Simulation summary

Within B1WC, Ba2CaNBi (No. 123) is found to have a calculated band gap of 0.36 eV.
Ti4RuFe3(110) (No. 123) (10.4 Å thick film) was studied in HSE06, where its calculated band gap equals 0.00 eV.
Within TM, Cs2SnBr2I2 (No. 139) is found to have a calculated band gap of 1.28 eV.
Within HISS, the (11-20) surface of Cd5S2Se3 (R3m) (4.2 Å film) is found to have a calculated band gap of 3.22 eV.
Li8Rh4AlGa3 (No. 215) was studied in r2SCAN, where its calculated band gap equals 0.00 eV.
PdTl2F6(10-11) (No. 164) (10.4 Å thick film) was studied in HSE06, where its calculated band gap equals 3.70 eV.
Within HISS, a thin film exposing the (001) face of Ta3Mo (≈11-Å-thick layer, film plane {332} in the underlying cubic frame, outermost Ta exchanged for Nb) is found to have a calculated band gap of 0.00 eV.
Bi2Sb2S3Te3 (Pm) was studied in LDA, where its calculated band gap equals 0.23 eV.
Within HSE12, Sc4SnGeS2 (No. 10) is found to have a calculated band gap of 0.00 eV.
Within HSE06, B2AsP (No. 26) is found to have a calculated band gap of 1.51 eV.
Within HSE06, Ge4C (R-3m) is found to have a calculated band gap of 0.00 eV.
Al2Ga2Se3S2 (No. 8) was studied in AM05, where its calculated band gap equals 0.00 eV.
An atomically thin sheet of MoReS4 (No. 8) (1 layer thick) was studied in HSE03, where its calculated band gap equals 0.80 eV.
Within HSE12s, KBiSSe(11-20) (No. 160) (6.2 Å thick film) is found to have a calculated band gap of 1.74 eV.
Within r2SCAN+D3(BJ), WMoS3Te (Pm) is found to have a calculated band gap of 0.70 eV.
RhPt(110) (No. 141) (5.4 Å thick film) was studied in HSE06, where its calculated band gap equals 0.00 eV.
Within HSE06, Fe4Pt4Pd2MnNi5 (P2/m) is found to have a calculated band gap of 0.00 eV.
Within HISS, CdSnGe2O6(001) (No. 15) (5.3 Å thick film) is found to have a calculated band gap of 3.94 eV.
Th2NBiO(100) (No. 119) (6.1 Å thick film) was studied in r2SCAN, where its calculated band gap equals 0.00 eV.
Within PBEsol+DMFT, Co6CuAg (Pmm2) is found to have a calculated band gap of 0.00 eV.
Within r2SCAN, zirconium disulphide(001) (No. 227) (12.9 Å thick film) is found to have a calculated band gap of 0.85 eV. Experimentally, bulk ZrS2 (phase not stated) has a band gap of 1.7 eV (bulk).
Within HSE12s, sodium trifluorocuprate(001) (No. 62) (10.7 Å thick film) (remark: doubtful: the cells may differ in a second way, such as a distortion that only some of them made, so their differences needn't come from the stated change) is found to have a calculated band gap of 5.91 eV.
Nb2W2Mo (No. 42) was studied in AM05, where its calculated band gap equals 0.00 eV.
cadmium(II) selenide (No. 136) was studied in PBEsol, where its calculated band gap equals 0.66 eV. In the lab, CdSe (P63mc) shows a band gap of 1.8 eV (0 K).